Within HSE06 ΔSCF on r²SCAN+rVV10 geometries, a C atom (bonded to H, 2 C and Ru; one of 5 alike) of intact adsorbed RuCpEt(CO)2 on surface-hydroxylated m-ZrO₂(1̄11) (4.5 OH_br/nm²) (surface coverage 0.75 nm⁻²) (remark: not checked against measurements) is found to have a core-level C 1s binding-energy shift (relative to C bonded to H, 2 C and Ru in gaseous RuCpEt(CO)2) of -0.41 eV.
The Hf_Y–Oᵢ center in bixbyite yttria (charge 0, spin 1/2, on the Y site with 6 O at a mean 2.28 Å, about C1 symmetry, nucleus: Hf with 7 O at 2.11 to 2.23 Å, part of the defect, 2.11 Å from the atom with the most spin) was studied in HSE06 (remark: this charge is never the stable one), where its net spin within the atom's Voronoi cell equals -0.015 electrons, its local s-channel spin population (PAW-sphere projection) equals -0.001 electrons, its p-orbital spin population in the atom's PAW sphere equals -0.001 electrons and its N_d↑ − N_d↓ in the atom's PAW sphere equals -0.014 electrons.
Within harmonic transition-state theory on r²SCAN+rVV10//rev-vdW-DF2, the decomposition of adsorbed SiH₃Cl to adsorbed SiH₂Cl and adsorbed H on silicon-terminated NbSi₂(101̄2) with 13.7 preadsorbed silicon atoms per square nanometer (cell cross-section 1.53 nm^2) (remark: the same calculation in rev-vdW-DF2 missed its lab check on clean surfaces' barriers; the surface itself rearranges; the layer has a lower arrangement that the search missed) is found to have a log10 of the reverse rate constant in s⁻¹ at 300 °C, per site at unit coverages of -0.9.
the product complex of the gas-phase ligand exchange WBr5 + AlH(CH3)2 → WHBr4 + Al(CH3)2Br (doublet) was studied in PW6B95-D3(BJ)//ωB97X-D3(BJ) (remark: not checked against measurements; strong spin-orbit coupling is left out), where its 298 K enthalpy referenced to the isolated reactants equals -179.2 kJ/mol.
Within PBEsol at r²SCAN's lattice, the P_N–Gaᵢ center in wurtzite gallium(III) nitride in P6₃mc, No. 186 (charge state +1, C1 symmetry) is found to have a mean separation of the defect's phosphorus atom from 5 neighbouring gallium atoms of 2.281 Å.
Within r2SCAN, a Zn atom (bonded to 4 O at 1.91 to 2.01 Å) in amorphous multicomponent oxide with In, Ga and Zn cations in a mole ratio of 1:3:6 (melt-quench model no. 7, without defects) (remark: such values missed their lab check; a learned potential made the glass) is found to have a C_Q (e²qQ/h) of ⁶⁷Zn of -15.4 MHz and an electric field gradient asymmetry parameter of 0.79.
An As_O center in alpha-aluminum oxide in R3̄c, No. 167 (spin-polarized, total moment 0 μB at charge state +1 and 1 μB at charge state 0) was studied in HSE06, where its charge-state transition level (1+/0) referenced to the VBM equals 3.84 eV and its charge-state transition level (1+/0) under the CBM equals 4.28 eV.
the reaction of ReF₆ with HCl to form ReClF₅ and HF in the gas phase was studied in r²SCAN-D4//ωB97X-D3(BJ) (remark: the same calculation in ωB97M-V missed its lab check on transition metals' reaction enthalpies; strong spin-orbit coupling is left out), where its ΔH of reaction at 298 K equals 9.9 kJ/mol.